DFT results

Calculations on Ga on Be's site in wurtzite BeO (P63mc) (charge -1) with DFT-r2SCAN yield a distance from Ga to O (the 3 nearest O) of 2.02 Å, a stretching force constant between Ga and O (the 3 nearest O) of 7.1 eV/Å², a distance from Ga to O (the 4th nearest O) of 2.32 Å and a stretching force constant between Ga and O (the 4th nearest O) of 2.7 eV/Å².